Task: estimate the binary-encounter-Bethe (BEB) theory on G0W0 levels//ωB97X-D3(BJ) result for gaseous Ru(cod)(CO)2 (name: dicarbonyl(1,5-cyclooctadiene)ruthenium) (remark: not checked against measurements).
Answer: total ionization cross section at an incident electron energy of 50 eV 33.0 Å², total ionization cross section at an incident electron energy of 70 eV 34.9 Å², total ionization cross section at an incident electron energy of 100 eV 34.1 Å², total ionization cross section at an incident electron energy of 200 eV 27.3 Å², total ionization cross section at an incident electron energy of 500 eV 16.2 Å² and total ionization cross section at an incident electron energy of 1000 eV 9.85 Å²